With r²SCAN with a full core hole, we obtain for an O atom (neighbours Ga at 1.89 Å (which has 5 O), In at 2.08 Å (6 O), In at 2.20 Å (6 O)) in low-density amorphous structure of InGaZnO4 at 5.53 grams per cubic centimetre (sample 1, generated by quenching, no defect introduced, smeared by 1 eV, energy axis anchored to the peak position measured for ZnO) (remark: such values missed their lab check; a learned potential made the glass) an onset of the O K-edge absorption (where the cross-section reaches 0.25 Mb) of 531.17 eV, a centroid of the O K-edge absorption (over 528 to 548 eV) of 538.40 eV, a peak energy of the O K-edge absorption (1st of 3 peaks) of 532.9 eV, a peak energy of the O K-edge absorption (2nd of 3 peaks) of 540.4 eV and a peak energy of the O K-edge absorption (3rd of 3 peaks) of 543.9 eV.
Calculations on the reaction O-[C4H12NSi]* + HfCl4 → O-HfCl3* + [C4H12NSi]Cl at a full inhibitor layer of bis(dimethylamino)dimethylsilane (bound by SiMe2(NMe2)2 + H* → SiC4H12N* + C2H7N; 0.7 per nm²) on methylated a-SiO2 representing SiOCH, with surface densities of 2.8 nm⁻² for Si-CH3 and 1.4 nm⁻² for OH (1.45 nm² periodic slab, gas held at 10 Pa) with transition-state theory on optB88-vdW//r²SCAN+rVV10 (remark: not checked against measurements; one patch of a glass that a learned potential made; the slab may have a lower form; with estimated vibrations) yield a log10 of the net rate per site in s⁻¹, ignoring competing reactions (150 °C) of -14.6, a log10 of the net rate per site in s⁻¹, ignoring competing reactions (250 °C) of -11.8 and a log10 of the net rate per site in s⁻¹, ignoring competing reactions (350 °C) of -9.9.
Calculations on H interstitial in amorphous In-Ga-O (In:Ga = 3:1) (mean over samples, EF = E_CBM, vs. ½H2) with DFT-r2SCAN (remark: a learned potential made the glass; not checked against measurements) yield a formation energy at the most stable site (charge +1) of -1.48 eV and a formation energy at the most stable site (charge -1, counting only the hydride at -1) of 1.22 eV.
With RPBE on r²SCAN+rVV10 geometries, we obtain for Ga/1H-MoS2 free-standing monolayer with a four-S vacancy cluster made of two adjacent empty columns (one Ga atom) (remark: not checked against measurements; leaving the opening costs more) a barrier to pass through the sheet from where it lands of 1.76 eV.
With HSE06 ΔSCF on r²SCAN+rVV10 geometries, we obtain for an Al atom (bonded to H and 2 C, and to O of the surface) of intact adsorbed AlHMe2 on a-Al2O3 (7.2 OH/nm²) (0.90 nm⁻² coverage) (remark: its lab check passed, but had no case like this; one small patch, and a learned potential made the glass; the surface is metastable, as it has a lower form; a bond of the surface opens) a core-level Al 2p3/2 binding-energy shift (relative to the substrate's own line) of -1.53 eV.
Calculations on an O atom (bonded to 2 In and 2 Zn at 1.94 to 2.30 Å) in amorphous In-Zn oxide (In:Zn = 1:1) (defect-free, quenched sample 3) with HSE06 on r²SCAN geometries (remark: such values missed their lab check; a learned potential made the glass) yield a quadrupole coupling C_Q of ¹⁷O of 2.74 MHz.
Calculations on the krypton–indium neutral-atom pair in isolation (lowest-lying state found, unrestricted orbitals) with scalar-relativistic MP2 (remark: unlike r2SCAN's) yield a net number of unpaired spins (0.6 Å apart) of 1.
With DFT-r2SCAN, we obtain for magnesium- and silicon-codoped wurtzite Al0.67Sc0.33N, with 4.17% and 4.17% of cation sites occupied, respectively (stress-free, Al28Sc16Si2Mg2N48 SQS supercell, one configuration) a longitudinal sound speed along c at open circuit of 8.76 km/s.